DFT results

At the PET-MAD-S 1.6+D3(BJ) (machine-learned potential) level, Fr3YF6 in I4/m, tetragonal shows an elastic stiffness constant C11 of 37.00 GPa, an elastic stiffness constant C12 of 28.57 GPa, an elastic stiffness constant C13 of 17.92 GPa, an elastic stiffness constant C33 of 60.25 GPa and an elastic stiffness constant C44 of -3.28 GPa.
According to r2SCAN meta-GGA, ZnAsP in I212121, orthorhombic has a hole eff. mass (directional harmonic avg.) of 0.241 mₑ.